Calculated properties

With HISS, we obtain for amorphous indium zinc oxide (1:5 In:Zn) with one O replaced by N (at an O position whose bonds measured 1.98 and 2.01 Å to Zn and 2.16 and 2.23 Å to In before the defect was created) (remark: a learned potential made the glass; not checked against measurements, and a related check on crystals missed; one site in one model) an energy of the oxygen vacancy filling reaction with half a molecule of N₂ (defect charge 0 unfilled and -1 filled, Fermi level at the conduction band minimum, negative if favoured) of -0.23 eV and an energy of the oxygen vacancy filling reaction with half a molecule of N₂ (defect charge +2 unfilled and -1 filled, Fermi level at the conduction band minimum, negative if favoured) of -0.94 eV.
With optB88-vdW on rev-vdW-DF2 geometries, we obtain for an ordered monolayer of the carboxylic acid C9H18O2 (R-COOH → RCOO* + ½ H2, R = octyl) on bare Cu(111) surface (surface density 3.64 molecules per nm², 1 in each cell) (remark: not checked against measurements; noisy by about 0.05 eV) a bare-substrate work function of 5.08 eV.
With PBE0-D3(BJ)/SMD//B3LYP-D4, we obtain for Zn–O cleavage by NH₃(aq) in Zn(OH)(H₂O)₂–OZn(OH)(H₂O)₂ (In, Ga, Zn or Sn oxide model cluster, e.g. for IGZO or ITO) (3 additional explicit H₂O, etchant at 1 mol L⁻¹, path starting with binding of the new group at the metal center) (remark: this method missed its lab check; the metal has fewer neighbors than in many solids, so may react far more easily than its film; the metal may hold too few waters; ωB97M-V's barriers on metals are below measured ones; forms with a further bridge, which can be much lower, were left out) a Δ‡G at 25 °C (greatest increase from the reactants or any preceding local minimum) of 38.8 kJ mol⁻¹ and a lg(k/s⁻¹) per bond from Eyring theory at 25 °C and c(etchant) = 1 mol/L of 6.0.
With LAK, we obtain for cubic Pd₃YS₄ (No. 223) (at the r2SCAN equilibrium geometry) a resistivity–mean free path product, constant-λ approximation of 28.8 ×10⁻¹⁶ Ω m².
Calculations on an unsupported 5-cation-layer (111) slab cleaved from ferroelectric o-HfO₂ (Pca21) (slab at +1.5% equibiaxial strain, polar axis along [001], coverage of 1 OH⁻ (positive face) and 1 H⁺ (negative face) per 46 Å²) with r²SCAN+rVV10 (remark: not checked against measurements) yield an average M–O_2c bond length on the positive polar face of 2.04 Å, an average Bader charge of 2-fold coordinated O on the positive polar surface of -1.31 e, an average M–O_3c bond length on the positive polar face of 2.15 Å, an average Bader charge of 3-fold coordinated O on the positive polar surface of -1.33 e, an average M–O_4c bond length on the positive polar face of 2.19 Å and an average Bader charge of 4-fold coordinated O on the positive polar surface of -1.33 e.
With scalar-relativistic r²SCAN, we obtain for the N + Ta system (two neutral atoms in free space) (lowest electronic state found, unrestricted calculation) an excess of α over β electrons at an interatomic distance of 0.5 Å of 2, an excess of α over β electrons at an interatomic distance of 0.6 Å of 2, an excess of α over β electrons at an interatomic distance of 0.8 Å of 4, an excess of α over β electrons at an interatomic distance of 1 Å of 2, an excess of α over β electrons at an interatomic distance of 1.1 Å of 2 and an excess of α over β electrons at an interatomic distance of 1.2 Å of 2.
With transition-state theory on HSE06-D3(BJ)//r²SCAN+rVV10, we obtain for the reaction C2F3O2* + H2 → CF3COOH + H* at a full inhibitor layer of CF3COOH (bound by CF3COOH + NH2* → C2O2F3* + NH3; 3.4 per nm²) on a-Si₃N₄ with 4.3 NH₂/nm² and 4.3 NH/nm² (A = 1.16 nm², P = 10 Pa) (remark: r2SCAN+rVV10 missed its lab check on layers' densities and losses; its edge-sharing tetrahedra may be unusually reactive; one patch of a glass that a learned potential made; the slab has a lower form) an Arrhenius activation energy at 250 °C, relative to the adsorbed state of 1.98 eV, a log10 k_fwd (k_fwd in s⁻¹, adsorbed reactant) at 250 °C of -9.1, a log10(k_−1/s⁻¹) for the reverse step at 250 °C of -4.0, an Arrhenius activation energy for product desorption into the gas phase at 250 °C of 0.76 eV, a lg(k_des/s⁻¹) for gaseous product desorption, T = 250 °C of 9.7 and a log10 of the reaction probability at 250 °C of -21.4.
Calculations on the reaction CHC* → C2* + H* on Si-terminated tetragonal WSi2(112) with harmonic transition-state theory on r²SCAN+rVV10//rev-vdW-DF2 (remark: the same calculation in rev-vdW-DF2 missed its lab check on barriers; a much lower path may exist) yield a decadic logarithm of the forward rate coefficient in s⁻¹ at 200 °C of -5.3, a decadic logarithm of the forward rate coefficient in s⁻¹ at 300 °C of -2.0, a decadic logarithm of the forward rate coefficient in s⁻¹ at 400 °C of 0.4 and a common logarithm of the rate constant of the back reaction in s⁻¹ per site, at 300 °C and unit coverages of 6.2.
Calculations on F-43m InP containing 6.1×10²⁰ cm⁻³ of Be_In defects (3.12% of In sites) (periodic doping, neutral charge state, lattice vectors held at pristine r2SCAN+rVV10 values, SOC off) with HSE06 on r²SCAN geometries (remark: not checked against measurements) yield a penetration of the Fermi level into the valence band of 0.178 eV and a CBM position above EF of 1.561 eV.
Calculations on the reaction C2H4(g) → C2H4* (addition to dangling bonds; one C atom bonds to each site) at two neighbouring rebonded atoms at a step's foot (bare Si and bare Si) on otherwise H-passivated Si(001)-2×1 surface with rebonded SB steps (4.73 nm² slab cell) with r²SCAN+rVV10 yield a ZPE contribution to the overall reaction energy, from the separated reactants to the product of 0.11 eV.
Calculations on the gas-phase ion-pair formation e⁻ + HfCp(OH)2 → HfCp(OH)⁺ + OH⁻ + e⁻ with PBE0-D3(BJ)//ωB97X-D3(BJ) (remark: not checked against measurements) yield a 0 K thermochemical threshold energy of 9.81 eV.
With r²SCAN + Landauer transport, we obtain for the D023 Al3Zr(114) / 7.7 Cl atoms per nm² / D023 Al3Zr(114) junction (bottom layer first, close-packed rows kept parallel, leads in twinned orientation) (remark: this method missed its lab check on sharp joins of pure metals; an idealized interface; a lower structure may exist) a Sharvin-corrected specific resistance of 7.80 fΩ m², a mean reflection coefficient for electrons of 74.8 % and a Landauer conductance per unit area of 0.09591 ×10¹⁵ S/m².